Crystal  Space group  Method  Birefringence  Refractive index  observed
TiNF (titanium nitride fluoride)  Pmmn, no. 59  r²SCAN, of the electrons alone, at long wavelengths  1.563  2.781  -
BaBrCl (barium bromide chloride)  F-43m, no. 216  r²SCAN, of the electrons alone, at long wavelengths  0.000  1.719  -
TlAgSe  Cmce  r²SCAN, of the electrons alone, at long wavelengths  0.409  3.575  -
PbBr2 (lead bromide)  P-62m, no. 189  r²SCAN, of the electrons alone  0.051  2.495  PbBr2 (Pnma): refractive index = 2.53 (white light)
MgTlAs (magnesium thallium arsenide)  F-43m, no. 216  r²SCAN, of the electrons alone  0.000  6.672  -
TlBSe3  Cc, no. 9  r²SCAN, of the electrons alone, at long wavelengths  0.358  2.784  -
TlSe-type thallium monosulfide  -  r²SCAN, of the electrons alone, at long wavelengths  0.311  2.920  -
NaC2O2  P21/c, no. 14  r²SCAN, of the electrons alone, at long wavelengths  0.231  1.648  -
PdPtP4 (palladium platinum phosphide)  P21/c, no. 14  r²SCAN, of the electrons alone, at long wavelengths  0.908  4.404  -
Cs2KSc3Hf2S10  Cm, no. 8  r²SCAN, of the electrons alone, at long wavelengths  0.499  2.261  -
β-antimony tetroxide  C2/c, no. 15  r²SCAN, of the electrons alone, at long wavelengths  0.159  2.200  SbO2 (phase not stated): refractive index = 2 (at 589 nm, 298 K)
TlNbOI4  C2, no. 5  r²SCAN, of the electrons alone, at long wavelengths  0.598  2.722  -